DFT results

Calculations on a HfTiC2(1 1 0) slab (space group P4/mmm, tetragonal) (6.7 Å thick) with PBEsol yield a mean nearest-neighbour distance of 2.181 Å, a height difference between the highest and lowest nuclei in the film of 4.549 Å and a shortest interatomic contact of 2.092 Å.